First-principles data

Within r2SCAN, red lead (Pb3O4) [Pbam, #55] is found to have a m*_DOS,e of 0.958 m0, a lightest principal electron mass of 0.559 m0, a largest principal value of the conduction-band effective mass tensor of 0.79 m0, a splitting between the lowest and next conduction bands at the conduction band minimum of 0.00 eV, a hole density-of-states effective mass of 0.584 m0 and a minimum eigenvalue of the hole effective-mass tensor of 0.45 m0.
Within r2SCAN+rVV10, Al3BC [P63/mmc] is found to have a m*_DOS,e of 0.66 m0, a lightest principal electron mass of 0.22 m0, a largest principal value of the conduction-band effective mass tensor of 0.46 m0, a splitting between the lowest and next conduction bands at the conduction band minimum of 0.35 eV, a hole density-of-states effective mass of 1.32 m0 and a minimum eigenvalue of the hole effective-mass tensor of 0.40 m0.